First-principles data

[r2SCAN (our DFT code, on a learned potential's structure, mesh ang: 32)] a Σ9(114) grain boundary in Cu with S for its roomy atom: segregation energy per defect = -0.2 eV, GB energy = 0.59 J/m^2
[r2SCAN (VASP)] oxygen on Ti(0001), after 100 L of O2 at 250 K: E_ad of the most recently adsorbed O atoms = -4.74 eV, ⟨E_ads(O)⟩ = -5.93 eV
[MP2 (PySCF)] insertion AlH + H3Si–OH → H3Si–AlH–OH: ΔE_rxn = -172.72 kJ mol⁻¹
[the mean of r2SCAN and BEEF-vdW] oxygen on Pt_ML/Ir(111) exposed to 1000 L O2 at 400 K: E_ad of the most recently adsorbed O atoms = -0.64 eV, ⟨E_ads(O)⟩ = -0.57 eV